First-principles data

Task: estimate the r2SCAN result for tetragonal SnGaAu2Ba in I-4m2, #119.
Answer: width of hyperbolic range 0.00 eV and mean interband ε2 from 800 to 2500 nm 29

Task: estimate the r2SCAN result for CaLa2In3 in P-3m1.
Answer: width of hyperbolic range 0.00 eV and mean interband ε2 from 800 to 2500 nm 30

Task: estimate the r2SCAN result for tetragonal In4Au3MgSr2 in P-4m2, #115.
Answer: width of hyperbolic range 0.00 eV and mean interband ε2 from 800 to 2500 nm 23

Q: What does r2SCAN give for monoclinic Pd2NiSe4 in C2/m, #12?
A: The width of hyperbolic range is 0.00 eV and the mean interband ε2 from 800 to 2500 nm is 58.

Q: What does r2SCAN give for Mg2IrGa6 in P-3m1?
A: The width of hyperbolic range is 0.00 eV and the mean interband ε2 from 800 to 2500 nm is 48.

Task: estimate the r2SCAN result for tetragonal RhNb4Ta5 in P4/mmm, #123.
Answer: width of hyperbolic range 0.00 eV and mean interband ε2 from 800 to 2500 nm 49

Task: estimate the r2SCAN result for orthorhombic Zn3AuLa in Cmcm, #63.
Answer: width of hyperbolic range 0.00 eV and mean interband ε2 from 800 to 2500 nm 45

Q: What does r2SCAN give for tetragonal PdZr2Hf in P4/mmm, #123?
A: The width of hyperbolic range is 0.00 eV and the mean interband ε2 from 800 to 2500 nm is 44.

Q: What does r2SCAN give for tetragonal Ga10NiLa2 in I4/mmm, #139?
A: The width of hyperbolic range is 0.00 eV and the mean interband ε2 from 800 to 2500 nm is 44.

Q: What does r2SCAN give for orthorhombic GaAg2Mg8 in Immm, #71?
A: The width of hyperbolic range is 0.00 eV and the mean interband ε2 from 800 to 2500 nm is 39.

Task: estimate the r2SCAN result for rhombohedral Pd3Mg2Sc2 in R-3m, #166.
Answer: width of hyperbolic range 0.00 eV and mean interband ε2 from 800 to 2500 nm 34

Task: estimate the r2SCAN result for orthorhombic Zn2AgBa2 in Amm2, #38.
Answer: width of hyperbolic range 0.00 eV and mean interband ε2 from 800 to 2500 nm 35

Task: estimate the r2SCAN result for hexagonal In2Pt4YLa in P-6m2, #187.
Answer: width of hyperbolic range 0.00 eV and mean interband ε2 from 800 to 2500 nm 36

Task: estimate the r2SCAN+rVV10 result for rhombohedral AlPtCa2 in R3m, #160.
Answer: width of hyperbolic range 0.00 eV and mean interband ε2 from 800 to 2500 nm 22

Task: estimate the r2SCAN result for orthorhombic PdNb2Ta in Cmmm, #65.
Answer: width of hyperbolic range 0.00 eV and mean interband ε2 from 800 to 2500 nm 55

Task: estimate the r2SCAN result for orthorhombic Sc6CuS4 in Cmcm, #63.
Answer: width of hyperbolic range 0.00 eV and mean interband ε2 from 800 to 2500 nm 31

Task: estimate the r2SCAN result for rhombohedral In4PtPd2Ba in R-3m, #166.
Answer: width of hyperbolic range 0.02 eV and mean interband ε2 from 800 to 2500 nm 31

Task: estimate the r2SCAN result for hexagonal Rh3BaB2 in P6/mmm, #191.
Answer: width of hyperbolic range 0.00 eV and mean interband ε2 from 800 to 2500 nm 21

Task: estimate the r2SCAN result for tetragonal NiZrSc4 in P4/mmm, #123.
Answer: width of hyperbolic range 0.00 eV and mean interband ε2 from 800 to 2500 nm 37

Q: What does r2SCAN give for rhombohedral Au3RhCa4 in R-3m, #166?
A: The width of hyperbolic range is 0.00 eV and the mean interband ε2 from 800 to 2500 nm is 22.

Task: estimate the r2SCAN result for tetragonal In4Rh5Mo in P4/mmm, #123.
Answer: width of hyperbolic range 0.00 eV and mean interband ε2 from 800 to 2500 nm 36

Task: estimate the r2SCAN result for orthorhombic ordered Ba0.75Sr0.25Ag in Pmm2, #25.
Answer: width of hyperbolic range 0.00 eV and mean interband ε2 from 800 to 2500 nm 25

Q: What does r2SCAN+rVV10 give for monoclinic Y5SbS5 in C2/m, #12?
A: The width of hyperbolic range is 0.00 eV and the mean interband ε2 from 800 to 2500 nm is 4.7.

Task: estimate the r2SCAN result for tetragonal SnNbZr in I4/mmm, #139.
Answer: width of hyperbolic range 0.00 eV and mean interband ε2 from 800 to 2500 nm 34